Calculated properties

Task: estimate the PET-MAD, by classical dynamics result for Hf1 Mg1 N4 Zr2 in P4/mmm (temperature: 1600).
Answer: mean linear thermal expansion from 300 K to 1600 K in dynamics under a universal potential 9.3 10⁻⁶/K